First-principles data

HISS gives TiAgF$_6$ in P$\bar{1}$, #2 a net magnetization of 0.12 μB/atom.

HSE06 gives CoNi$_7$ in Fm$\bar{3}$m, #225 (on the lattice of CoIr7) a net magnetization of 1.14 μB/atom.

SCAN gives Mg$_4$Mn$_4$Si$_3$Ge in I4mm, #107 (remark: not the ground state) a net magnetization of 0.83 μB/atom.

r2SCAN gives ZrV$_2$S$_3$Se$_3$ in P3m1, #156 a net magnetization of 0.24 μB/atom.